Simulation summary

When Pb2HgSnTeSe3 in Pm is calculated with DFT (r2SCAN), the shortest distance from Te to its first shell of neighbours is 2.952 Å and the longest distance from Te to its first shell of neighbours is 3.479 Å.
When SnSeTe in C2/m, #12 is calculated with DFT (PBEsol), the shortest distance from Te to its first shell of neighbours is 2.964 Å and the longest distance from Te to its first shell of neighbours is 3.260 Å.
When BeCdHg4Zn2Te8 in Cm, #8 is calculated with DFT (r2SCAN), the shortest distance from Te to its first shell of neighbours is 2.476 Å and the longest distance from Te to its first shell of neighbours is 2.877 Å.
When Cu2SnTe3 in Cc, #9 is calculated with DFT (r2SCAN), the shortest distance from Te to its first shell of neighbours is 2.566 Å and the longest distance from Te to its first shell of neighbours is 2.868 Å.
When ZrSeTe in P2_1/m, #11 is calculated with r2SCAN+D3(BJ), the shortest distance from Te to its first shell of neighbours is 2.898 Å and the longest distance from Te to its first shell of neighbours is 2.916 Å.
We ran hybrid DFT (HSE06) on Pt2Ge2TeSe in P2_1, #4 and found that its shortest distance from Te to its first shell of neighbours is 2.611 Å and its longest distance from Te to its first shell of neighbours is 2.639 Å.
We ran hybrid DFT (HSE06) on Cu2HfTe3 in C2/m, #12 and found that its shortest distance from Te to its first shell of neighbours is 2.590 Å and its longest distance from Te to its first shell of neighbours is 3.097 Å.
We ran hybrid DFT (HSE06) on Cu4Zn2SiGeSe6Te2 in Pm, #6 and found that its shortest distance from Te to its first shell of neighbours is 2.516 Å and its longest distance from Te to its first shell of neighbours is 2.654 Å.
We ran DFT (r2SCAN) on Sn5CdTe6 in C2/m, #12 and found that its shortest distance from Te to its first shell of neighbours is 3.094 Å and its longest distance from Te to its first shell of neighbours is 3.224 Å.
We ran r2SCAN+D3(BJ) on WReS2Te2 in Cm, #8 and found that its shortest distance from Te to its first shell of neighbours is 2.643 Å and its longest distance from Te to its first shell of neighbours is 2.775 Å.
We ran DFT (r2SCAN) on Ge2SnTe4 in C2/m, #12 and found that its shortest distance from Te to its first shell of neighbours is 2.826 Å and its longest distance from Te to its first shell of neighbours is 3.113 Å.
We ran DFT (r2SCAN) on Ir3Se2Te4 in C2/m, #12 and found that its shortest distance from Te to its first shell of neighbours is 2.592 Å and its longest distance from Te to its first shell of neighbours is 2.873 Å.
We ran DFT (r2SCAN) on Cs2CaMn2Te4 in C2/m, #12 and found that its shortest distance from Te to its first shell of neighbours is 2.682 Å and its longest distance from Te to its first shell of neighbours is 2.795 Å.
We ran hybrid DFT (HSE06) on Mg3Sn3Se2Te4 in C2/m, #12 and found that its shortest distance from Te to its first shell of neighbours is 2.952 Å and its longest distance from Te to its first shell of neighbours is 3.221 Å.
We ran r2SCAN+D3(BJ) on HfZrSTeSe2 in Pm, #6 and found that its shortest distance from Te to its first shell of neighbours is 2.888 Å and its longest distance from Te to its first shell of neighbours is 2.902 Å.
When Ag5Te2Se in C2/c, #15 is calculated with DFT (r2SCAN), the shortest distance from Te to its first shell of neighbours is 2.738 Å and the longest distance from Te to its first shell of neighbours is 3.079 Å.